DFT results

1. anatase (titanium dioxide), yttrium-on-titanium substitution (YTi), charge +1, spin 1, about D2d symmetry, nucleus: Ti with 6 O at 1.83 to 2.14 Å, 2.14 Å from the atom with the most spin, mean of 4 alike: DD-PBE0 on HSE06 geometries (remark: a lower, rearranged state exists) isotropic ⁴⁷Ti hyperfine coupling a 1.25 MHz, axial ⁴⁷Ti hyperfine coupling b (A∥ = a + 2b) -0.08 MHz, quadrupole coupling eQVzz/h of ⁴⁷Ti 28.4 MHz, net spin on the atom (in its Voronoi cell) -0.020 electrons
2. tetragonal strontium titanate, aluminum-on-titanium substitution (AlTi), charge 0, spin 1/2, about C1 symmetry, nucleus: Ti with 6 O at 1.82 to 2.16 Å, 2.16 Å from the atom with the most spin: r²SCAN on HSE06 geometries (remark: this charge is never the stable one; some of the distortion may be the host's own; in a test radical the isotropic part was over 25% off the all-electron value) isotropic ⁴⁷Ti hyperfine coupling a 2.88 MHz, axial ⁴⁷Ti hyperfine coupling b (A∥ = a + 2b) -0.17 MHz